First-principles data

the gas-phase dissociative electron attachment e⁻ + Rh(NMe2)2 → Rh(NMe2)⁻ + NMe2
functional: r²SCAN-D4//ωB97X-D3(BJ)
remark: not checked against measurements
0 K thermochemical threshold energy: 1.97 eV

gas-phase dissociative electron attachment e⁻ + guan → CH3CHNC(N(CH3)2)NCH(CH3)2 + CH3⁻, parent molecule: the neutral radical of the N,N'-diisopropyl-2-dimethylamidoguanidinato ligand
functional: ωB97M-V//ωB97X-D3(BJ)
remark: not checked against measurements
0 K thermochemical threshold energy: 0.85 eV

the gas-phase ion-pair formation e⁻ + SiCl2(NMe2)2 → SiCl2(NMe2)⁺ + NMe2⁻ + e⁻
functional: PBE0-D3(BJ)//ωB97X-D3(BJ)
remark: not checked against measurements
0 K thermochemical threshold energy: 10.29 eV

the gas-phase dissociative ionization e⁻ + AlCl2(StBu) → AlCl2 + StBu⁺ (rearranged) + 2 e⁻
functional: B2GP-PLYP-D3(BJ)//ωB97X-D3(BJ)
remark: not checked against measurements
0 K thermochemical threshold energy: 10.18 eV

the gas-phase dissociative electron attachment e⁻ + RhI3 → RhI2 + I⁻
functional: CCSD(T)//ωB97X-D3(BJ)
remark: not checked against measurements; some of this molecule's thresholds have a large triples correction; a ground state's spin is unsure
0 K thermochemical threshold energy: -1.19 eV

gas-phase dissociative ionization e⁻ + SiMe3(SMe) → SiMe2(SMe)⁺ + CH3 + 2 e⁻
functional: CCSD(T)//ωB97X-D3(BJ)
remark: not checked against measurements
0 K thermochemical threshold energy: 9.92 eV

gas-phase dissociative ionization e⁻ + GeF4(OMe2) → GeF4 + Me2O⁺ + 2 e⁻
functional: ωB97M-V//ωB97X-D3(BJ)
remark: not checked against measurements
0 K thermochemical threshold energy: 10.21 eV

gas-phase dissociative electron attachment e⁻ + IrCp(C2H4)(CO) → IrCp(C2H4)⁻ + CO
functional: ωB97M-V//ωB97X-D3(BJ)
remark: not checked against measurements; far from the other functionals
0 K thermochemical threshold energy: 1.58 eV

the gas-phase dissociative ionization e⁻ + SeBr4 → SeBr3⁺ + Br + 2 e⁻
functional: r²SCAN-D4//ωB97X-D3(BJ)
remark: not checked against measurements
0 K thermochemical threshold energy: 9.34 eV

the gas-phase ion-pair formation e⁻ + Ge(SH)2 → Ge(SH)⁺ + SH⁻ + e⁻
functional: PBE0-D3(BJ)//ωB97X-D3(BJ)
remark: not checked against measurements
0 K thermochemical threshold energy: 8.47 eV

gas-phase dissociative ionization e⁻ + Si(iBu)Cl2 → SiCl2⁺ + iBu + 2 e⁻
functional: ωB97M-V//ωB97X-D3(BJ)
remark: not checked against measurements
0 K thermochemical threshold energy: 11.44 eV

AlCl + H⁺ + 2e⁻ channel in the electron ionization of gas-phase AlHCl
functional: B2GP-PLYP-D3(BJ)//ωB97X-D3(BJ)
remark: not checked against measurements
0 K thermochemical threshold energy: 15.05 eV

WF4Cl⁺ formation from gas-phase WF5Cl (e⁻ + WF5Cl → WF4Cl⁺ + F + 2e⁻)
functional: CCSD(T)//ωB97X-D3(BJ)
remark: not checked against measurements; some of this molecule's thresholds have a large triples correction
0 K thermochemical threshold energy: 13.53 eV

the gas-phase dissociative ionization e⁻ + SiH(vinyl) → SiH⁺ + C2H3 + 2 e⁻
functional: PBE0-D3(BJ)//ωB97X-D3(BJ)
remark: not checked against measurements
0 K thermochemical threshold energy: 11.60 eV

the gas-phase dissociative electron attachment e⁻ + CF3SF5 → SF4CF3⁻ + F, parent molecule: trifluoromethylsulfur pentafluoride
functional: ωB97M-V//ωB97X-D3(BJ)
remark: not checked against measurements
0 K thermochemical threshold energy: 0.08 eV

the gas-phase dissociative ionization e⁻ + SiClBr2I → SiBr2I + Cl⁺ + 2 e⁻
functional: ωB97M-V//ωB97X-D3(BJ)
remark: not checked against measurements
0 K thermochemical threshold energy: 17.48 eV